DFT results

Calculations on C5H12N2S [P21/c] (at 0.5 GPa) with HSEsol (remark: doubtful) yield an electron effective mass of 2.94 electron masses.
Calculations on Ba2AlGeP [P21/m] with r2SCAN yield an electron effective mass of 0.46 electron masses.
Calculations on As4Te3S3 [Cm] ((001) biaxial strain, ε = +1.2%) with r²SCAN+D4 (remark: doubtful) yield an electron effective mass of 0.28 electron masses.
With r2SCAN, we obtain for Nb4Ir4Ga2BiSb [I-4] (under +4.5% shear between [110] and [001]) (remark: doubtful) an electron effective mass of 0.28 electron masses.
Calculations on Zn7PbSe7Te [P3m1] with PBEsol (remark: doubtful: the gap is so narrow that the bands may be inverted) yield an electron effective mass of 0.83 electron masses.
With LDA, we obtain for Bi2InS4I [C2/m] an electron effective mass of 0.34 electron masses.
With r²SCAN+D3(BJ), we obtain for In3GaSe3S [Cm] (+2% biaxial strain in the (100) plane) an electron effective mass of 0.12 electron masses.
With GLLB-SC, we obtain for ZrPtS4 [P2/m] an electron effective mass of 0.45 electron masses.
Calculations on Ac2SeTeCl2 [P-3m1] with M06-SX yield an electron effective mass of 0.30 electron masses.
With r2SCAN, we obtain for AsPTe2S4 [P1] (remark: doubtful) an electron effective mass of 0.34 electron masses.
With r2SCAN, we obtain for Pb2AlBiO6 [I4/m] an electron effective mass of 0.81 electron masses.
With r2SCAN, we obtain for In3Al2P5 [R3m] ((11-20) biaxial strain, ε = -2%) an electron effective mass of 0.39 electron masses.